Calculated properties

Formula & Space group & Case & Method & Remark & ΔE_sub [eV] \\
\hline
ordered Ta0.5Nb0.5C & P-6m2, hexagonal & Cl-for-C substitution (Cl_C) (next to 3 Nb and 2 Ta), 1/16 substitution & DFT-PBE & doubtful: it includes the strain energy of another functional's geometry & 3.14 \\
Si3As4 & P-43m, cubic & S-for-As substitution (S_As), 1/16 substitution & MACE-MPA-0 (machine-learned potential) & - & -0.25 \\